First-principles data

Crystal  System  Functional  Remark  Hf 4f7/2 core-level binding energy (CLBE, from the surface's pre-adsorption vacuum level, aligned to one measured peak) [eV]
fluorinated monoclinic HfO2(-111), with 18.3 F per nm²  surface Hf atom (bonded to 3 O and 4 F, and to O of the adsorbate; 2.1 Å below the adsorbate-free surface's top heavy atom) beside intact adsorbed H2O, coverage 0.76 per nm²  r2SCAN ΔSCF on r2SCAN+rVV10 geometries  its lab check passed, but had no case like this; the surface is metastable, as it has a lower form; its calibration, in a metal, may not carry over; a bond of the surface opens; less sure for a transition metal in a compound  24.90